First-principles data

Crystal & Symmetry & Method & Formation energy per atom [eV per atom] \\
\hline
intermetallic ScPtZn & Cmcm, No. 63 & DFT (r2SCAN) & -1.01 \\
lithium vanadium oxide (Li$_5$V$_3$O$_8$) & C2/m, No. 12 & r²SCAN+U & -2.46 \\
AgSbTe$_3$ & R-3m, No. 166 & r²SCAN+D4 & -0.04 \\
Cs$_2$HfWB$_2$O$_9$ & Pna2$_1$, No. 33 & DFT (r2SCAN) & -2.73 \\